Q: What does AM05 give for VSiC2 [P3m1, No. 156] (+1% [11-20] uniaxial strain)?
A: The density of electronic states g(E) within roughly 0.4 eV on either side of the Fermi level is 0.399 states/eV per atom.

Task: estimate the SCAN+rVV10 result for C34H24S2 [C2/c, No. 15].
Answer: calculated band gap 0.94 eV